First-principles data

ZrCl4 adsorbed on fluorinated bixbyite In2O3(111) with 10.1 F per nm², non-dissociative adsorption, θ = 0.56 nm⁻²
functional: r2SCAN+rVV10
remark: one of several forms of this termination; a bond of the surface opens
min. d(Cl–In), adsorbate Cl to surface In: 2.52 angstrom
min. d(Zr–F), adsorbate Zr to surface F: 2.05 angstrom
maximum change in Zr–Cl bond length upon adsorption: 0.411 angstrom